DFT (LDA) gives Si_As in Sc4AsTe3 (space group Cmmm) (1 in 4) an electronic DOS in a window of about ±0.4 eV centered on the Fermi energy of 0.573 states/eV per atom.
DFT-PBEsol predicts that Hf_Ta in TaNbMoP3 (space group P3m1) (1 in 4) has an electronic DOS in a window of about ±0.4 eV centered on the Fermi energy of 0.342 states/eV per atom.
DFT-r2SCAN gives As_Al in manganese aluminum (MnAl) (space group Pm-3m) (1 in 16) an electronic DOS in a window of about ±0.4 eV centered on the Fermi energy of 0.543 states/eV per atom, a spin polarization ratio near the Fermi energy of -42.79 % and a maximum atom-resolved spin moment of 3.366 μB.
DFT-PBEsol predicts that neutral V_Ir (site 2 of 3) in MoIr2Co (space group Amm2) (32-atom cell) has an electronic DOS in a window of about ±0.4 eV centered on the Fermi energy of 0.773 states/eV per atom.
DFT-r2SCAN predicts that Ta2Mo4RuIr (space group Pmmm) has an electronic DOS in a window of about ±0.4 eV centered on the Fermi energy of 0.968 states/eV per atom, a modulus of rigidity (Hill average) of 114.8 GPa, an E_VRH of 302.3 GPa, a Poisson's ratio ν_H in the Hill approximation of 0.317, an aggregate compressional wave velocity V_P of 5.608 km/s and a v_t (polycrystal) of 2.903 km/s.
DFT-PBEsol predicts that Ta_Hf (next to 5 Hf, 4 Rh and 4 Zr) in Hf3ZrRh2 (space group P4mm) (1 in 12) has an electronic DOS in a window of about ±0.4 eV centered on the Fermi energy of 0.730 states/eV per atom.
DFT-r2SCAN predicts that Hf2Pt3Ni3 (space group P6_3/mmc) has an electronic DOS in a window of about ±0.4 eV centered on the Fermi energy of 0.195 states/eV per atom.
OFR2 gives NiAgAl2 (space group P4/mmm) an electronic DOS in a window of about ±0.4 eV centered on the Fermi energy of 0.275 states/eV per atom.